DFT results

Task: estimate the PBEsol ΔSCF on r²SCAN+rVV10 geometries result for a surface Ta atom (bonded to 5 N, and to 2 C of the adsorbate; 0.6 Å below the adsorbate-free surface's top heavy atom; one of 2 alike) beside intact adsorbed pyridine on bare cubic TaN(100), distorted (coverage 0.65 per nm²) (remark: its lab check passed, but had no case like this; the thin slab distorts; the surface is metastable, as it has a lower form; the slab is probably too thin, so it may be 0.4 eV off).
Answer: core-level Ta 4f7/2 binding-energy shift (relative to the substrate's own line) -0.15 eV